Simulation summary

When Ge2PdNiSi4 (Pm) is calculated with DFT-PBE, the density is 5.207 g/cm³, the mean distance to the nearest neighbour is 2.386 Å, the lattice constant a is 5.480 Å, the lattice constant b is 3.481 Å, the lattice constant c is 7.067 Å and the β of the conventional cell is 90.41 °.